DFT results

- In3GaPAs3 (P3m1), -1.5% biaxial strain in the (0001) plane: DFT-HSE06 calculated energy gap 0.6 eV
- Al5NAs2Sb2 (R3m, #160): DFT-HSE06 calculated energy gap 0.0 eV
- YNi2B2 (Fddd, #70): DFT (LDA) calculated energy gap 0.0 eV
- KInBiH (P3m1, #156): vdW-DF3-opt1 (remark: doubtful: the gap is so narrow that the bands may be crossed or inverted) calculated energy gap 0.0 eV
- SO2 (Aea2, #41), under an applied pressure of 1 GPa: evGW0@r2SCAN calculated energy gap 6.9 eV
- SrPb4Te2Se3 (Cm, #8): DFT-HSE06 calculated energy gap 1.5 eV
- CO2 (Fm-3m, #225), under an applied pressure of 6 GPa: DFT-HSE06 calculated energy gap 0.0 eV
- La2Rh4Si4ON (P4/mmm, #123): DFT-HSE06 calculated energy gap 0.0 eV